{"formula": "MgSb2", "sg": "I4122", "case": "temperature: 600, bands: hse06, carriers: holes, doping: 19", "xc": "AMSET without the carriers' screening of phonons (r2SCAN's bands fitted to HSE06's, with spin-orbit coupling)", "intrinsic hole–polar-phonon scattering rate at 600 K [per ps]": 54.1, "thermoelectric power from AMSET for 10¹⁹ holes/cm³ at 600 K [uV/K]": 437}
{"formula": "MgCd3Sb8", "sg": "C222", "case": "temperature: 600, bands: hse06, carriers: holes, doping: 19", "xc": "AMSET without the carriers' screening of phonons (r2SCAN's bands fitted to HSE06's, with spin-orbit coupling)", "intrinsic hole–polar-phonon scattering rate at 600 K [per ps]": 72.4, "thermoelectric power from AMSET for 10¹⁹ holes/cm³ at 600 K [uV/K]": 439}